compound, symmetry, functional, result
Ti8WBi2, No. 12, r²SCAN, resistivity times mean free path along worst axis 97.1 ×10⁻¹⁶ Ω m²
Ca3Ce2UN6, No. 12, r²SCAN, resistivity times mean free path along worst axis 132 ×10⁻¹⁶ Ω m²; spin polarisation of current 100 %
LiIrSn4, No. 140, r²SCAN, resistivity times mean free path along worst axis 70.5 ×10⁻¹⁶ Ω m²
BaFe2P4, I4/mmm, r²SCAN, resistivity times mean free path along worst axis 27.1 ×10⁻¹⁶ Ω m²
SrIn3Bi2, C2/m, r2SCAN+rVV10, resistivity times mean free path along worst axis 52.2 ×10⁻¹⁶ Ω m²
Ti3NiPd3, C2/m, r²SCAN, resistivity times mean free path along worst axis 23.3 ×10⁻¹⁶ Ω m²; spin polarisation of current 1 %
Mg5CrRh6, Immm, r²SCAN, resistivity times mean free path along worst axis 18.9 ×10⁻¹⁶ Ω m²
Ca2MgRh5B2, No. 127, r²SCAN, resistivity times mean free path along worst axis 34.1 ×10⁻¹⁶ Ω m²
Ca2Zn16Al, No. 160, r²SCAN, resistivity times mean free path along worst axis 23.5 ×10⁻¹⁶ Ω m²
Ta3V3Ir2, No. 155, r²SCAN, resistivity times mean free path along worst axis 16.2 ×10⁻¹⁶ Ω m²
KYbS2, No. 166, r²SCAN, resistivity times mean free path along worst axis 612 ×10⁻¹⁶ Ω m²
SrAuInGa2, No. 44, r²SCAN, resistivity times mean free path along worst axis 16.4 ×10⁻¹⁶ Ω m²
Rb3Pu2ZrSe6, No. 12, r2SCAN+rVV10, resistivity times mean free path along worst axis 535 ×10⁻¹⁶ Ω m²; spin polarisation of current 100 %
Ba3Sr2Ca2, No. 12, r²SCAN, resistivity times mean free path along worst axis 430 ×10⁻¹⁶ Ω m²; spin polarisation of current 51 %
Ni5ZnAl2, No. 139, r²SCAN, resistivity times mean free path along worst axis 20.1 ×10⁻¹⁶ Ω m²
Na2Cu2Se3, C2/m, r²SCAN, resistivity times mean free path along worst axis 76.0 ×10⁻¹⁶ Ω m²